DFT results

## Ru(cyclo[CCHCHCHCH])Cp adsorbed on Ru(10-11)
optB88-vdW//rev-vdW-DF2 results
remark: the same calculation in rev-vdW-DF2 missed its lab check
formation energy (against Ru(s), CH4(g) and H2(g)): 8.39 eV